{"compound": "Mo5Ta4V", "space_group": "P4/mmm", "method": "DFT (r2SCAN)", "remark": "metallic, and in good metals electrons carry most of the heat", "Pugh's ratio B/G": 3.34, "longitudinal sound velocity [km s⁻¹]": 5.10, "shear-wave speed cs [km s⁻¹]": 2.36, "average elastic wave velocity vm [km s⁻¹]": 2.66, "θD [K]": 313, "lower limit of lattice thermal conductivity [W m⁻¹ K⁻¹]": 0.85}
{"compound": "Ba7Cl2H12", "space_group": "P-6", "method": "r2SCAN shifted to the HSE06 gap", "static refractive index n(0)": 1.89, "electronic part of the relative permittivity (εel)": 3.59, "n at 589 nm": 1.95, "optical birefringence (λ → ∞)": 0.023, "refractive-index anisotropy at 589 nm": 0.030, "Vd": 22}
{"compound": "AgBiBr2S", "space_group": "Cmcm", "method": "r2SCAN+rVV10", "avg. Bader charge (Ag) [e]": 0.50, "avg. Bader charge (Bi) [e]": 1.41, "avg. Bader charge (S) [e]": -0.78, "avg. Bader charge (Br) [e]": -0.57}
{"compound": "AlAuPd", "space_group": "P-1", "method": "DFT (r2SCAN)", "Re εr at 633 nm wavelength": -6.7, "Im(ε) at 633 nm": 14}
{"compound": "C10H20O2Si", "space_group": "P-1", "method": "r2SCAN+rVV10", "zz component of the Si electric-field-gradient tensor in its principal axis system [×10²¹ V/m²]": -4.76, "asymmetry parameter of the electric field gradient at Si": 0.72}
{"compound": "C4H10CuN12", "space_group": "P21/c", "method": "r2SCAN+rVV10", "avg. Bader charge (Cu) [e]": 1.12, "avg. Bader charge (C) [e]": 0.93, "avg. Bader charge (N) [e]": -0.59, "avg. Bader charge (H) [e]": 0.22}
{"compound": "AuPdZr2", "space_group": "P4/mmm", "method": "DFT (r2SCAN)", "interband part of Im ε(ω) at a photon energy of 3 eV": 6.7, "interband part of Im ε(ω) at a photon energy of 5 eV": 6.5}
{"compound": "Na6CdCl8", "space_group": "Fm-3m", "method": "r2SCAN shifted to the HSE06 gap", "static refractive index n(0)": 1.62, "electronic part of the relative permittivity (εel)": 2.62, "n at 589 nm": 1.64, "Vd": 45, "direct absorption onset at α = 1 μm⁻¹ [eV]": 5.90, "calculated absorption onset relative to the band gap [eV]": 0.30}
{"compound": "BiIn7Mg4", "space_group": "C2/m", "method": "DFT (r2SCAN)", "formation enthalpy [eV/atom]": -0.06}
{"compound": "TlBa2BiO6", "space_group": "C2/m", "method": "DFT (r2SCAN)", "cell volume per atom [Å³/atom]": 15.9}
{"compound": "AuCdLa", "space_group": "P-62m", "method": "DFT (r2SCAN)", "11 component of the elastic stiffness tensor in Voigt notation [GPa]": 102, "12 component of the elastic stiffness tensor in Voigt notation [GPa]": 55.2, "13 component of the elastic stiffness tensor in Voigt notation [GPa]": 65.6, "33 component of the elastic stiffness tensor in Voigt notation [GPa]": 86.7, "44 component of the elastic stiffness tensor in Voigt notation [GPa]": 32.3}
{"compound": "AuPd12Sn3", "space_group": "P4/mmm", "method": "DFT (r2SCAN)", "free-carrier plasma frequency [eV]": 3.03, "Fermi-surface rms average of vF [×10⁵ m/s]": 2.60, "ρλ [×10⁻¹⁶ Ω m²]": 16.2, "lowest free-carrier plasma energy [eV]": 2.79, "largest principal value of ωp [eV]": 3.14, "resistivity × MFP along the best axis [×10⁻¹⁶ Ω m²]": 15.8}
{"compound": "NaTlTcCl6", "space_group": "P-31c", "method": "r2SCAN+rVV10", "spacing between the uppermost valence band and the next one of like spin [eV]": 0.00}
{"compound": "Cs3TlNp3Se8", "space_group": "R-3m", "method": "r2SCAN+rVV10", "magnetic moment [μ_B/atom]": 0.00}
{"compound": "LaMnN3", "space_group": "Cmcm", "method": "DFT (r2SCAN)", "ΔE_hull [meV per atom]": 150, "cohesive energy of the solid [eV/atom]": 5.09, "crystallographic density Dx [g/cm³]": 5.87}
{"compound": "Ge2OSc2Y2", "space_group": "I4/mmm", "method": "DFT (r2SCAN)", "magnitude of CQ(O) [MHz]": 1.89, "highest O NQR frequency [MHz]": 0.568}
{"compound": "NbRh2Sc", "space_group": "P4/mmm", "method": "DFT (r2SCAN)", "free-carrier plasma frequency [eV]": 5.39, "Fermi-surface rms average of vF [×10⁵ m/s]": 4.83, "ρλ [×10⁻¹⁶ Ω m²]": 8.78, "lowest free-carrier plasma energy [eV]": 5.03, "largest principal value of ωp [eV]": 6.04, "resistivity × MFP along the best axis [×10⁻¹⁶ Ω m²]": 7.62}
{"compound": "F6Li2Rb3", "space_group": "Fmmm", "method": "DFT (r2SCAN)", "F 2p projected DOS at the Fermi level (states/eV per F atom)": 0.66}
{"compound": "NdNi9Si2", "space_group": "I41/amd", "method": "DFT (r2SCAN)", "interband part of Im ε(ω) at a photon energy of 0.5 eV": 88, "interband part of Im ε(ω) at a photon energy of 0.75 eV": 72, "interband part of Im ε(ω) at a photon energy of 1 eV": 58, "interband part of Im ε(ω) at a photon energy of 1.25 eV": 46, "interband part of Im ε(ω) at a photon energy of 1.5 eV": 38, "interband part of Im ε(ω) at a photon energy of 2 eV": 24}
{"compound": "AsAuMg", "space_group": "F-43m", "method": "DFT (r2SCAN)", "L*": 66, "a* coordinate in CIELAB color space": 0.00, "CIELAB yellow-blue coordinate b*": -3, "chroma (C*ab)": 3}
{"compound": "Ba2S8Zr3", "space_group": "C2/m", "method": "r2SCAN+rVV10 shifted to the HSE06 gap", "calculated absorption onset relative to the band gap [eV]": 0.19, "direct absorption onset at α = 10 μm⁻¹ [eV]": 2.78, "α at 589 nm (direct transitions only) [per μm]": 0.00, "ideal PCE at 0.5 μm absorber thickness (direct transitions only) [%]": 10.3}
{"compound": "CuMg2Ni3", "space_group": "R-3m", "method": "DFT (r2SCAN)", "avg. Bader charge (Mg) [e]": 1.59, "avg. Bader charge (Ni) [e]": -0.84, "avg. Bader charge (Cu) [e]": -0.66}
{"compound": "Sc7SnS5", "space_group": "Cmcm", "method": "hybrid DFT (HSE06)", "calculated bandgap energy [eV]": 0.00}
{"compound": "Ti3Pd4Zn2", "space_group": "C2/m", "method": "DFT (r2SCAN)", "Ti 3d projected DOS at the Fermi level (states/eV per Ti atom)": 1.02, "Pd 4d projected DOS at the Fermi level (states/eV per Pd atom)": 0.19, "Zn 3d projected DOS at the Fermi level (states/eV per Zn atom)": 0.011}